{"compound": "In-Ga-Zn oxide (amorphous, 10:1:1 metal atomic ratio)", "system": "O atom (bonded to 4 In at 2.11 to 2.42 Å), defect-free, melt-quenched sample 6", "method": "DFT-r2SCAN", "remark": "such values missed their lab check; a learned potential made the glass", "quadrupole coupling C_Q of ¹⁷O [MHz]": -2.33, "field-gradient asymmetry η": 0.66}
{"compound": "In-Ga-Zn oxide (amorphous, 1:1:2 metal atomic ratio)", "system": "O atom (bonded to 1 In, 1 Ga and 1 Zn; 3.48 Å from the defect) at interstitial H (charge +1; as a hydroxyl; nearest metals Zn at 2.3 Å, Zn at 2.4 Å, Ga at 2.8 Å, Zn at 3.1 Å and Ga at 3.2 Å)", "method": "LAK on r2SCAN geometries", "remark": "such values missed their lab check; a learned potential made the glass", "quadrupole coupling C_Q of ¹⁷O [MHz]": 4.56}
{"compound": "amorphous In-Zn oxide (In:Zn = 1:2)", "system": "O atom (neighbours Zn at 1.97 Å (which has 4 O), Zn at 2.03 Å (4 O), In at 2.11 Å (5 O), In at 2.31 Å (6 O); 2.23 Å from the defect) at an O vacancy (charge +2; the missing O was bonded to 2 In and 2 Zn; nearest metals Zn at 1.7 Å, In at 2.2 Å, In at 2.3 Å, Zn at 2.9 Å and Zn at 3.2 Å)", "method": "LAK on r2SCAN geometries", "remark": "such values missed their lab check; a learned potential made the glass", "quadrupole coupling C_Q of ¹⁷O [MHz]": 1.89, "field-gradient asymmetry η": 0.86}
{"compound": "In-Ga-Zn oxide (amorphous, 4:1:1 metal atomic ratio)", "system": "O atom (bonded to 2 In and 1 Ga; 2.48 Å from the defect) at an O vacancy (charge +2; the missing O was bonded to 2 In and 1 Ga; nearest metals Ga at 2.2 Å, In at 2.3 Å, In at 2.4 Å, Zn at 3.0 Å and In at 3.0 Å)", "method": "LAK on r2SCAN geometries", "remark": "such values missed their lab check; a learned potential made the glass; includes a lasting rearrangement of the glass", "quadrupole coupling C_Q of ¹⁷O [MHz]": 4.56}
{"compound": "In-Ga-Zn oxide (amorphous, 2:3:1 metal atomic ratio)", "system": "O atom (bonded to 3 In; to 3 In and 1 Ga without the defect; 2.78 Å from the defect) at an O vacancy (charge +2; the missing O was bonded to 1 In and 2 Ga; nearest metals Ga at 1.9 Å, In at 2.0 Å, Ga at 2.2 Å, In at 2.9 Å and Ga at 3.6 Å)", "method": "DFT-r2SCAN", "remark": "such values missed their lab check; a learned potential made the glass; includes a lasting rearrangement of the glass", "quadrupole coupling C_Q of ¹⁷O [MHz]": 3.58, "field-gradient asymmetry η": 0.71}
{"compound": "amorphous In-Ga mixed oxide with a molar In-to-Ga ratio of 2:1", "system": "O atom (bonded to 2 In; to 3 In without the defect; 3.02 Å from the defect) at interstitial H (charge -1; as a hydroxyl; nearest metals Ga at 2.5 Å, In at 2.5 Å, In at 2.9 Å, In at 2.9 Å and Ga at 2.9 Å)", "method": "HSE06 on r2SCAN geometries", "remark": "such values missed their lab check; a learned potential made the glass; metals trap two of the electrons, and in HSE06 such forms are almost never as stable as charge +1; includes a lasting rearrangement of the glass", "quadrupole coupling C_Q of ¹⁷O [MHz]": 4.39}
{"compound": "amorphous Ga2O3", "system": "O atom (bonded to 3 Ga; 1.63 Å from the defect) at interstitial H (charge -1; as a hydroxyl; nearest metals Ga at 2.4 Å, Ga at 2.6 Å, Ga at 2.6 Å, Ga at 2.7 Å and Ga at 2.8 Å)", "method": "DFT-r2SCAN", "remark": "such values missed their lab check; a learned potential made the glass; metals trap two of the electrons; includes a lasting rearrangement of the glass", "quadrupole coupling C_Q of ¹⁷O [MHz]": 4.85, "field-gradient asymmetry η": 0.43}
{"compound": "amorphous Ga-Zn oxide (Ga:Zn = 2:1)", "system": "O atom (bonded to 2 Ga and 1 Zn; 3.38 Å from the defect) at interstitial H (charge -1; as H on metal; nearest metals Ga at 1.5 Å, Ga at 3.3 Å, Zn at 3.3 Å, Ga at 3.3 Å and Ga at 3.4 Å)", "method": "LAK on r2SCAN geometries", "remark": "such values missed their lab check; a learned potential made the glass; usually not the lowest form at this charge; includes a lasting rearrangement of the glass", "quadrupole coupling C_Q of ¹⁷O [MHz]": 5.25}
{"compound": "amorphous In-Zn mixed oxide with a molar In-to-Zn ratio of 2:1", "system": "O atom (bonded to 3 In and 1 Zn at 1.93 to 2.55 Å), defect-free, melt-quenched sample 3", "method": "HSE06 on r2SCAN geometries", "remark": "such values missed their lab check; a learned potential made the glass", "quadrupole coupling C_Q of ¹⁷O [MHz]": 3.26}
{"compound": "In-Ga-Zn oxide (amorphous, 1:4:1 metal atomic ratio)", "system": "O atom (bonded to 2 In, 1 Ga and 1 Zn; 3.37 Å from the defect) at an O vacancy holding one H (charge -1; as H on metal; the missing O was bonded to 2 Ga and 1 Zn; nearest metals Ga at 1.5 Å, Ga at 1.5 Å, Zn at 2.1 Å, Zn at 3.5 Å and Zn at 3.6 Å)", "method": "HSE06 on r2SCAN geometries", "remark": "such values missed their lab check; a learned potential made the glass; metals trap two of the electrons, and in HSE06 such forms are almost never as stable as charge +1", "quadrupole coupling C_Q of ¹⁷O [MHz]": 3.22}
{"compound": "amorphous In-Ga mixed oxide with a molar In-to-Ga ratio of 1:1", "system": "O atom (of a hydroxyl; neighbours In at 2.16 Å (which has 6 O), In at 2.19 Å (6 O), In at 2.40 Å (4 O); H at 0.970 Å; 0.97 Å from the defect) at interstitial H (charge -1; as a hydroxyl; nearest metals In at 2.5 Å, In at 2.5 Å, In at 2.6 Å, In at 2.8 Å and Ga at 3.0 Å)", "method": "HSE06 on r2SCAN geometries", "remark": "such values missed their lab check; a learned potential made the glass; metals trap two of the electrons, and in HSE06 such forms are almost never as stable as charge +1; includes a lasting rearrangement of the glass", "quadrupole coupling C_Q of ¹⁷O [MHz]": -5.89, "field-gradient asymmetry η": 0.23}
{"compound": "amorphous In-Ga mixed oxide with a molar In-to-Ga ratio of 1:2", "system": "O atom (bonded to 1 In and 2 Ga at 1.84 to 2.12 Å) (the lower in coupling of 2 such), defect-free, melt-quenched sample 4", "method": "DFT-r2SCAN", "remark": "such values missed their lab check; a learned potential made the glass", "quadrupole coupling C_Q of ¹⁷O [MHz]": 4.76, "field-gradient asymmetry η": 0.25}
{"compound": "amorphous InGaZnO4 (cooled at 3 K/ps)", "system": "O atom (bonded to 1 In, 1 Ga and 1 Zn; 3.52 Å from the defect) at interstitial H (charge +1; as a hydroxyl; nearest metals Ga at 2.4 Å, Zn at 2.5 Å, In at 2.9 Å, Zn at 3.0 Å and Ga at 3.3 Å)", "method": "DFT-r2SCAN", "remark": "such values missed their lab check; a learned potential made the glass", "quadrupole coupling C_Q of ¹⁷O [MHz]": 5.01, "field-gradient asymmetry η": 0.21}
{"compound": "amorphous In-Ga-Zn oxide (In:Ga:Zn = 3:1:1)", "system": "O atom (bonded to 2 In, 1 Ga and 1 Zn; 2.58 Å from the defect) at interstitial H (charge -1; as H on metal; nearest metals Zn at 1.6 Å, In at 1.9 Å, In at 2.3 Å, Zn at 3.0 Å and Zn at 3.5 Å)", "method": "DFT-r2SCAN", "remark": "such values missed their lab check; a learned potential made the glass; usually not the lowest form at this charge", "quadrupole coupling C_Q of ¹⁷O [MHz]": -2.25, "field-gradient asymmetry η": 0.61}
{"compound": "amorphous In-Ga mixed oxide with a molar In-to-Ga ratio of 1:5", "system": "O atom (bonded to 3 Ga; 3.77 Å from the defect) at interstitial H (charge -1; as a hydroxyl; nearest metals In at 2.5 Å, Ga at 2.6 Å, Ga at 2.6 Å, In at 3.0 Å and Ga at 3.2 Å)", "method": "HSE06 on r2SCAN geometries", "remark": "such values missed their lab check; a learned potential made the glass; metals trap two of the electrons, and in HSE06 such forms are almost never as stable as charge +1", "quadrupole coupling C_Q of ¹⁷O [MHz]": 7.04}
{"compound": "amorphous In-Ga-Zn oxide (In:Ga:Zn = 2:1:1)", "system": "O atom (bonded to 3 In at 2.08 to 2.16 Å), defect-free, quenched sample 8", "method": "DFT-r2SCAN", "remark": "such values missed their lab check; a learned potential made the glass", "quadrupole coupling C_Q of ¹⁷O [MHz]": -3.00, "field-gradient asymmetry η": 0.85}